Calculated properties

Within r²SCAN, a Ga atom (bonded to 5 O; to 4 O without the defect; 2.54 Å from the defect) at interstitial H (charge -1; as a hydroxyl; nearest metals Ga at 2.5 Å, In at 2.6 Å, In at 2.9 Å, Ga at 2.9 Å and In at 3.0 Å) in low-density a-InGaZnO$_4$ (ρ = 5.24 g/cm³) (remark: not checked against measurements; a learned potential made the glass; metals trap two of the electrons, and in HSE06 such forms are almost never as stable as charge +1; includes a lasting rearrangement of the glass; without the cell's charged background, about 0.2 eV higher per unit of positive charge; with the core hole its sign may differ) is found to have an initial-state Ga 1s binding-energy shift (relative to its element's mean in the defect-free film) of 0.15 eV and an initial-state Ga 1s binding-energy shift (relative to the same atom without the defect) of -0.28 eV.
Within ωB97M-V//r2SCAN+rVV10, the reaction [C2H3O2]* + Mo(cht)(CO)3 → [C2H3O2]Mo(cht)(CO)2* + CO (Mo(cht)(CO)3 = tricarbonyl(cycloheptatriene)molybdenum) at a full inhibitor layer of acetic acid (bound by AcOH + OH* → C2H3O2* + H2O; 3.4 per nm²) on amorphous SiO$_2$ with 4.1×10¹⁴ OH/cm² (1.45 nm² supercell) (remark: not checked against measurements; one patch of a glass that a learned potential made; the slab has a lower form) is found to have a reaction energy (from the separated reactants to the adsorbed products) of 0.19 eV and a reaction energy (from the separated reactants to the separated products) of 0.45 eV.